First-principles data

| compound | system | functional | remark | result |
|---|---|---|---|---|
| clean W(110) surface | reaction TaCl5 → TaCl4* + Cl* at a full inhibitor layer of butanethiol (bound by BuSH → C4H9S* + ½ H2; 6.1 per nm²), 1.48 nm² periodic slab model | optB88-vdW//r²SCAN+rVV10 | not checked against measurements; the inhibitors move aside, over an unknown barrier | adsorbed-product state energy with respect to the isolated reactants 2.06 eV |
| amorphous HfO<sub>2</sub> film surface with an areal OH density of 6.7/nm² | reaction [C2H5O]* + Hf(MeCp)2Me(OMe) → Me* + [C2H5O]Hf(MeCp)2(OMe) (Hf(MeCp)2Me(OMe) = methoxo(methyl)bis(methylcyclopentadienyl)hafnium) at a full inhibitor layer of ethanol (bound by EtOH + OH* → C2H5O* + H2O; 5.9 per nm²), less one molecule per cell,, 1.19 nm² periodic slab model | HSE06-D3(BJ)//r²SCAN+rVV10 | not checked against measurements; one patch of a glass that a learned potential made | adsorbed-product state energy with respect to the isolated reactants -0.81 eV; net reaction energy with reactants and products at infinite separation 0.37 eV |
| amorphous SiO<sub>2</sub> film surface with an areal OH density of 4.1/nm² | reaction O-[C10H23Si]* + HfCl4 → O-HfCl3* + [C10H23Si]Cl at a full inhibitor layer of (dimethylamino)dimethyl(octyl)silane (bound by SiMe2(nOct)(NMe2) + H* → SiC10H23* + C2H7N; 2.8 per nm²), 1.45 nm² periodic slab model | optB88-vdW//r²SCAN+rVV10 | not checked against measurements; one patch of a glass that a learned potential made; the slab has a lower form | adsorbed-product state energy with respect to the isolated reactants 1.27 eV; net reaction energy with reactants and products at infinite separation 1.13 eV |
| clean Cu(111) surface | reaction Ru(EtCp)2 → C14H17Ru* + H* (by C-H scission; Ru(EtCp)2 = bis(ethylcyclopentadienyl)ruthenium) at a full inhibitor layer of butanoic acid (bound by nPrCOOH → C4H7O2* + ½ H2; 6.1 per nm²), less one molecule per cell,, 1.48 nm² periodic slab model | r²SCAN+rVV10 | not checked against measurements; the inhibitors move aside, over an unknown barrier | adsorbed-product state energy with respect to the isolated reactants 1.29 eV |
| clean TiN (100) facet | reaction [C6H5O]* + MoCl5 → Cl* + [C6H5O]MoCl4 at a full inhibitor layer of phenol (bound by phenol → C6H5O* + ½ H2; 5.6 per nm²), less one molecule per cell,, 1.78 nm² periodic slab model | rev-vdW-DF2//r²SCAN+rVV10 | not checked against measurements | net reaction energy with reactants and products at infinite separation -0.69 eV |
| clean Ru(0001) surface | reaction C7H15F3NSi* → CH2* + C6H13F3NSi* at a full inhibitor layer of (dimethylamino)dimethyl(3,3,3-trifluoropropyl)silane (bound by SiMe2(C2H4CF3)(NMe2) → SiC7H15NF3* + ½ H2; 1.9 per nm²), 1.57 nm² periodic slab model | r²SCAN+rVV10 | this method missed its lab check on layers' densities and losses; the products may lie far above their lowest places | reaction energy to the adsorbed products -0.31 eV |